First-principles data

outward Cl diffusion at the Si-terminated (112) surface of tetragonal MoSi2 (1.2 Cl atoms/nm², from its most stable site 2.15 to 4.3 Å deep to that up to 2.15 Å deep) was studied in BEEF-vdW on rescaled rev-vdW-DF2 geometries (remark: not checked against measurements; metastable, as a structure with a displaced host atom lies over 1 eV lower; the saddle leads to a state with a displaced host atom; not the effective barrier, as the route passes a lower minimum that would trap the atom), where its transition-state energy relative to the initial state, excluding zero-point energy equals 0.26 eV.